Task: estimate the r²SCAN ΔSCF on r²SCAN+rVV10 geometries result for a Cl atom (bonded to Si, and to Hf of the surface; Cl-Si 2.26 Å, Cl-surface Hf 2.70 Å) of intact adsorbed SiCl4 on hydroxylated monoclinic HfO2(-111), with 2.3 terminal OH and 2.3 bridging OH per nm² (coverage 0.76 per nm²) (remark: not checked against measurements; at best metastable, as a reacted form is lower).
Answer: chemical shift ΔEb of the chlorine 2p3/2 binding energy relative to chlorine bonded to silicon in SiCl4 vapour -2.56 eV, Cl 2p3/2 CLS in the initial-state approximation, relative to Cl bonded to Si in isolated SiCl4 molecules -1.04 eV and final-state contribution to the Cl 2p3/2 core-level shift relative to Cl bonded to Si in gas-phase SiCl4 -1.52 eV

Task: estimate the PBE0-D3(BJ) result for gaseous RuCl (remark: spin-orbit coupling is treated only roughly).
Answer: dipole moment of the molecule, μ 4.83 D, energy of the highest occupied molecular orbital -6.01 eV, calculated HOMO–LUMO gap 3.17 eV, zero-point vibrational energy 2.1 kJ mol⁻¹, standard absolute molar entropy, 298 K 251 J/(mol K) and harmonic ν̃ of the most intense IR band 357 cm-1

Task: estimate the LAK on r²SCAN geometries result for InGaZnO4 (R3m) with Sb on 6.25% of the Ga sites (7.7×10²⁰ cm⁻³) (crystal with Ga and Zn in separate layers, periodic array of neutral dopants, at the undoped r2SCAN lattice, no spin-orbit coupling) (remark: not checked against measurements; one dopant per cell can't show mixed charge states).
Answer: host-band free-carrier density normalised to the dopant density 0.00

Q: What does r²SCAN + Boltzmann transport with electron-phonon scattering give for L12 YPt3 (Pm-3m) (remark: this method missed its lab check on Hall coefficients for a constant mean free path)?
A: The ordinary low-field Hall coefficient RH at 295 K (negative for electrons) is 2.59 ×10⁻¹⁰ m³/C and the phonon-limited μH(295 K) is 18 cm²/Vs.

Q: What does r2SCAN give for an O vacancy near the interface of SiO2 on 4H-SiC, polar (0001)/(000-1) faces (3.1 Å into the amorphous SiO2 from interface 1, the Si face, (0001), of 4H-SiC against SiO2, total charge 0, reaction: Si-Si + H2 → Si-H + H-Si) (remark: one path at one site in one model; only H's modes are counted; not checked against measurements)?
A: The change in forward barrier height due to zero-point energy, for hydrogen is -0.046 eV, the zero-point vibrational energy (ZPVE) correction to the forward barrier height, deuterium case is -0.033 eV, the zero-point correction to the reverse barrier with hydrogen is -0.128 eV, the zero-point vibrational energy correction to the reverse activation barrier, deuterium isotope is -0.090 eV, the zero-point energy contribution to ΔE of reaction, with hydrogen is 0.082 eV and the difference in zero-point energy between products and reactants, with deuterium is 0.058 eV.

Q: What does PBEsol give for rutile TiO2 with 2 Al for Ti and 1 O vacancy in 16 formula units (lowest arrangement found, (110) film strained 50% of the way to the lattice of IrO2, space group Cm) (remark: not checked against measurements; the rutile cell can't hold a distortion that may lower it; for one orientation of the dopants)?
A: The lowest zone-center optical phonon frequency of the 47-atom cell without LO-TO splitting is 70 cm-1 and the Gamma-point frequency of the top optical branch (47-atom cell, nonanalytic term omitted) is 873 cm-1.

Task: estimate the PBEsol result for Ge_i migration in ordered Hf0.5Zr0.5O2 (Pc, monoclinic) (an ordered alloy, path: the lowest for long-range travel along one line, charge +4) (remark: a rival form or path lies close; not checked against measurements).
Answer: ΔVm (> 0 if the migration barrier rises under compression) -2.4 Å^3, biaxial strain sensitivity of the activation energy for migration, (001) plane, tension positive 73 meV/% and strain coefficient of the migration energy under uniaxial tension along [100] 21 meV/%

Q: What does PBEsol on r²SCAN geometries give for substitutional Al solute on the Mo site at a coherent (112) twin boundary in Mo (Im-3m, cubic) (remark: not checked against measurements)?
A: The ΔE_seg (site adjacent to the fault plane, nearest position, negative = segregation favored) is 0.054 eV and the minimum segregation energy among sites near the fault, negative if attractive is -0.002 eV.

Q: What does DD-r²SCAN give for C_O in monoclinic Ga2O3 (lowest-energy configuration for each charge state) (remark: the supercell may bias an open shell's anisotropy; not checked against measurements)?
A: The ∂E^f/∂ε_biax, (001) plane, tensile ε > 0, q = -1, EF = VBM is -169 meV/% and the strain sensitivity of the charged-state formation energy at the VBM, q = -1, uniaxial tensile stress along [100], signed per unit tensile strain is -31 meV/%.

Q: What does r2SCAN give for C_O in A-La2O3 (lowest-energy configuration for each charge state) (remark: not checked against measurements)?
A: The relaxation volume at charge -1, Fermi level at the top of the valence band is 8.6 Å^3 and the relaxation volume for q = -1, EF at the CBM is 8.3 Å^3.

Task: estimate the RPBE//rev-vdW-DF2 result for the surface reaction Ta(NH)I4(a) → TaNI4(a) + H(a) on the N termination of ε-TaN(10-11) (remark: only an estimate, as no saddle converged; further bonds break past the saddle).
Answer: reaction barrier measured from the adsorbed reactant 0.76 eV

Task: estimate the r2SCAN result for an O atom (bonded to 2 In and 1 Zn; 2.71 Å from the defect) at interstitial H (charge -1; as a hydroxyl; nearest metals Zn at 2.5 Å, In at 2.7 Å, Ga at 2.9 Å, In at 3.0 Å and In at 3.0 Å) in amorphous InGaZnO4 quenched at 270 K/ps (remark: such values missed their lab check; a learned potential made the glass; it may ionize in a larger cell; metals trap two of the electrons, and in HSE06 such forms are almost never as stable as charge +1).
Answer: ¹⁷O quadrupole coupling constant (C_Q) 5.22 MHz and quadrupole asymmetry parameter η 0.21

Q: What does r²SCAN+rVV10 give for the etch step *TiCl2 + *O + HF(g) + H2O(g) → *TiCl2-F + *O-H + H2O(g) (HF splitting its H-F bond over TiCl2 and O, with H2O as the proton's relay) on chlorine-terminated rutile TiO2 (110) facet with 2.6 bridging and 2.6 singly coordinated Cl per nm² (initial bond lengths of one Ti at the site: Ti–O 1.83, 1.84, 1.96, 2.01 Å and Ti–Cl 2.47, 2.50 Å, 1.15 nm² cell) (remark: not checked against measurements; includes the strain of a crowded layer; other bonds change too; sensitive to the slab's thickness; the product isn't quite the equation's)?
A: The E_rxn, isolated reactants to isolated products is -0.64 eV, the ΔE_rxn (separated reactants → adsorbed products, before desorption) is -1.51 eV and the desorption energy (E_des) of the gas-phase product is 0.87 eV.

Q: What does HISS give for Pt on Ga's site in wurtzite GaN (P63mc) (net spin 2 μB at charge +1 and 3 μB at charge 0) (remark: such barriers missed their lab check, and real ones can be far lower)?
A: The classical thermal barrier for electron capture from the 1D configuration-coordinate model, starting charge state +1 is 1.74 eV, the nonradiative electron capture barrier in the Marcus approximation, charge state +1 before capture is 2.08 eV and the hole capture barrier from Marcus theory (initial charge state 0) is 0.13 eV.

Q: What does r²SCAN-D4//ωB97X-D3(BJ) give for the gas-phase dissociative ionization e⁻ + SbCl2(SH) → SbCl(SH) + Cl⁺ + 2 e⁻ (remark: not checked against measurements)?
A: The 0 K thermochemical limit for the reaction is 16.38 eV.

Q: What does HSE06-D3(BJ)//r²SCAN+rVV10 give for the etch reaction ZrF4(s) + 2 CH4(g) → ZrF2(CH3)2(g) + 2 HF(g) of ZrF4 in its bulk form (C2/c) (remark: only r2SCAN+rVV10 has a lab check's verdict)?
A: The energy of the overall reaction per atom removed is 6.91 eV.

Q: What does PBEsol give for Mg at the Mo(110)/α-Al2O3(0001) coincidence interface with Al-terminated α-Al2O3 (one impurity atom per 0.77 nm², near-coincidence match of 11:4 surface cells, in-plane rotation 7.1°, misfit accommodated by straining Al2O3 2.4% and -3.9%) (remark: the same calculation in r2SCAN missed its lab check; an idealized interface, with no sites tried inside the Al2O3; the cell's two interfaces act on each other across the thin layer)?
A: The Δ(2γ_int) per solute atom in the Rice-Wang model, solute on the Mo fracture surface (negative = embrittling) is -0.21 eV.

Q: What does r²SCAN+rVV10 give for wurtzite-structure AlN containing 12.5 at.% magnesium and 4.17 at.% molybdenum relative to total cations (0 GPa, Al40Mg6Mo2N48 quasirandom supercell, single configuration) (remark: not checked against measurements)?
A: The lattice constant a is 3.157 angstrom and the lattice constant c is 4.992 angstrom.

Q: What does BEEF-vdW on rescaled rev-vdW-DF2 geometries give for Si in place of one Ru atom 2.3 Å below the stepped Ru(10-15) surface (remark: the same calculation in rev-vdW-DF2 missed its lab check on pure metals)?
A: The E_f(Si_Ru) with respect to solid Si and Ru is -0.94 eV and the energy change on moving the impurity to this site from an equivalent site 3.9 Å below the surface is -0.48 eV.

Q: What does r²SCAN+rVV10 give for vacancy-compensated Nd-doped Pca2₁ HfO2, Nd on 6.25% of cation sites and vacancies on 1.56% of O sites ((001)-oriented film at -2% biaxial strain, single Hf30Nd2O63 special quasirandom structure)?
A: The V per cation is 32.78 Å^3, the mean polar displacement of the anions from their fluorite sites is 0.290 angstrom and the mean in-plane stress (tensile positive) is -9.6 GPa.

Q: What does r²SCAN-D4/SMD//B3LYP-D4 give for the aqueous In(OH)2(H2O)-PH2 + OH⁻ reaction (In–P cleavage, InP cluster model) (explicit solvation by 3 extra waters, 1 molar etchant, hydrolytic mechanism) (remark: this method missed its lab check; the change with temperature is unreliable; the metal has fewer neighbors than in many solids, so may react far more easily than its film; the metal may hold too few waters; ωB97M-V's barriers on metals are below measured ones)?
A: The log10 of the pseudo-first-order Eyring rate constant per bond in s⁻¹ at 80 °C and 1 mol/L etchant is -3.8.

Task: estimate the RPBE//rev-vdW-DF2 result for dissociation of adsorbed AlHF into AlF* and H* on Al-terminated Al3Ti(110).
Answer: reaction barrier measured from the adsorbed reactant 0.35 eV

Task: estimate the RPBE ΔSCF on r²SCAN+rVV10 geometries result for a C atom (bonded to H and 2 C) of intact adsorbed hexafluoroacetylacetone (enol) on pristine TiN (100) facet (adsorbed at an areal density of 0.86/nm²) (remark: not checked against measurements; at best metastable, as a reacted form is lower).
Answer: core-level C 1s binding-energy shift (relative to C bonded to H and 2 C in gaseous Hhfac, after adding the adsorbate-free surface's work function) -4.20 eV

Q: What does r²SCAN on HSE06 geometries give for Cu on Al's site in alpha-Al2O3 (R-3c) (charge -1, spin 1/2, about C1 symmetry, nucleus: Al with 6 O at 1.84 to 1.98 Å, 3.54 Å from the atom with the most spin)?
A: The ²⁷Al CQ is 2.25 MHz and the spin-up minus spin-down electron count in the atom's Voronoi cell is 0.002 electrons.

Q: What does CCSD(T)//ωB97X-D3(BJ) give for the dissociation of an isolated RuOBr2 molecule into RuBr2 and O⁻ upon capture of a free electron (remark: not checked against measurements; some of this molecule's thresholds have a large triples correction; a ground state's spin is unsure; spin-contaminated)?
A: The 0 K thermochemical limit for the reaction is 3.06 eV.

Q: What does PBE0-D3(BJ)//ωB97X-D3(BJ) give for the gas-phase dissociative ionization e⁻ + SnCl2(NEt2) → SnCl2 + NEt2⁺ (rearranged) + 2 e⁻ (remark: not checked against measurements)?
A: The 0 K thermochemical limit for the reaction is 6.23 eV.

Task: estimate the r²SCAN+rVV10 result for WCl6 on clean Rh(111) (coverage 1.01 × 10¹⁴ cm⁻², molecular state) (remark: at best metastable, as a reacted form is lower in r2SCAN+rVV10).
Answer: minimum W-Rh distance between adsorbate W and surface Rh 2.55 angstrom, minimum Cl-Rh distance between adsorbate Cl and surface Rh 2.35 angstrom and largest W-Cl bond length change upon adsorption 0.278 angstrom

Task: estimate the r²SCAN+rVV10 result for a Cl atom (bonded to Al, and to Ir of the surface; one of 2 alike) of intact adsorbed AlCl3 on pristine Ir(111) (adsorbed at an areal density of 0.98/nm²).
Answer: chlorine–aluminum bond length 2.25 angstrom, adsorbate–surface Cl–Ir bond length 2.46 angstrom and perpendicular height above the outermost heavy atom of the adsorbate-free substrate 2.5 angstrom

Q: What does optB88-vdW//r²SCAN+rVV10 give for the reaction SiH2I2 → SiH2I* + I* at a full inhibitor layer of aniline (bound by aniline → C6H6N* + ½ H2; 5.4 per nm²), less one molecule per cell, on bare Cu(111) surface (lateral cell area: 1.48 nm²) (remark: not checked against measurements)?
A: The energy of the adsorbed products relative to the separated reactants is 0.04 eV.

Q: What does PBE0-D3(BJ) give for gaseous Nb(NtBu)(OtBu)3?
A: The Nb-N bond distance, center to ligand is 1.759 angstrom, the Nb-O bond distance, center to ligand is 1.895 angstrom, the IAO atomic charge at the Nb centre is 1.57 e and the net Bader charge on the Nb center is 2.61 e.

Q: What does rev-vdW-DF2 on r²SCAN+rVV10 geometries give for the reaction Si-O + HF → Si-F + H-O of one molecule with one Si-O bond in Si4O5N2 in the amorphous state (one representative site, d(Si–O) = 1.62 Å, ∠Si–O–Si = 131°, attacked Si bound to 4 O, leaving O to 2 Si) (remark: not checked against measurements; a learned potential made the glass)?
A: The initial-state energy (molecule next to the bond) referenced to the free gas and the bare glass is -0.45 eV.

Task: estimate the LDA on PBEsol geometries result for randomly distributed Si vacancies in Si2W (I4/mmm, tetragonal) (c = 3.2/100 per lattice site, or 5% relative to Si sites only).
Answer: N(EF) 0.37 states/(eV atom)